Calculations on a Zn atom (bonded to 4 O; 3.09 Å from the defect) at interstitial H (charge +1; as a hydroxyl; nearest metals In at 2.6 Å, In at 2.6 Å, Zn at 2.8 Å, In at 2.8 Å and Zn at 3.0 Å) in amorphous InGaZnO4 of low density (4.75 g/cm³) with DFT (r2SCAN) (remark: such values missed their lab check; a learned potential made the glass) yield a ⁶⁷Zn quadrupolar coupling constant C_Q of -17.6 MHz and a quadrupolar asymmetry of 0.52. With DFT (r2SCAN), we obtain for a Zn atom (bonded to 5 O; to 4 O without the defect; 3.93 Å from the defect) at interstitial H (charge -1; as a hydroxyl; nearest metals Zn at 2.3 Å, Zn at 2.5 Å, Zn at 2.6 Å, In at 2.9 Å and Zn at 2.9 Å) in amorphous In-Ga-Zn oxide (In:Ga:Zn = 1:1:2) (remark: such values missed their lab check; a learned potential made the glass; it may ionize in a larger cell; metals trap two of the electrons, and in HSE06 such forms are almost never as stable as charge +1; includes a lasting rearrangement of the glass) a ⁶⁷Zn quadrupolar coupling constant C_Q of -15.9 MHz and a quadrupolar asymmetry of 0.78.